Simulation summary

r²SCAN+rVV10 gives BiCrS2 (P21/m, No. 11) a distance between the nearest chromium and sulfur atoms of 2.39 Å and a distance between the nearest bismuth and sulfur atoms of 2.79 Å.
DFT-r2SCAN predicts that argutite (GeO2) has a distance between the nearest germanium and oxygen atoms of 1.88 Å.
r²SCAN+rVV10 gives TlLaGeSe4 (Pbca, No. 61) a distance between the nearest germanium and selenium atoms of 2.34 Å, a distance between the nearest lanthanum and selenium atoms of 3.08 Å and a distance between the nearest thallium and selenium atoms of 3.24 Å.
DFT-r2SCAN predicts that Bi2WO6 (Pca21) has a distance between the nearest tungsten and oxygen atoms of 1.79 Å and a distance between the nearest bismuth and oxygen atoms of 2.18 Å.
DFT-r2SCAN gives Au3In (Pmmn, No. 59) a distance between the nearest gold and indium atoms of 2.92 Å.
DFT-r2SCAN predicts that NaCl-type TmAs has a distance between the nearest thulium and arsenic atoms of 2.86 Å.
r²SCAN+rVV10 gives C4H6Ag2Mo4N6O13 (P-1, No. 2) a distance between the nearest nitrogen and hydrogen atoms of 1.04 Å, a distance between the nearest carbon and hydrogen atoms of 1.07 Å, a distance between the nearest carbon and nitrogen atoms of 1.32 Å, a distance between the nearest oxygen and hydrogen atoms of 1.64 Å, a distance between the nearest molybdenum and oxygen atoms of 1.70 Å and a distance between the nearest silver and nitrogen atoms of 2.13 Å.
DFT-r2SCAN gives Sr2BN2F (Pnma, No. 62) a distance between the nearest boron and nitrogen atoms of 1.33 Å and a distance between the nearest strontium and fluorine atoms of 2.48 Å.
DFT-r2SCAN predicts that La2Zn2O5 (Pnma, No. 62) has a distance between the nearest zinc and oxygen atoms of 1.93 Å and a distance between the nearest lanthanum and oxygen atoms of 2.38 Å.
DFT-r2SCAN predicts that SrSnS3 (Pnma, No. 62) has a distance between the nearest tin and sulfur atoms of 2.46 Å and a distance between the nearest strontium and sulfur atoms of 3.08 Å.
r²SCAN+rVV10 predicts that La2Zr2O5Te2 (I4/mmm, No. 139) has a distance between the nearest zirconium and oxygen atoms of 1.95 Å, a distance between the nearest lanthanum and oxygen atoms of 2.60 Å and a distance between the nearest lanthanum and tellurium atoms of 3.20 Å.
r²SCAN+rVV10 gives Tl3TeCl7 (Cm, No. 8) a distance between the nearest tellurium and chlorine atoms of 2.53 Å and a distance between the nearest thallium and chlorine atoms of 2.83 Å.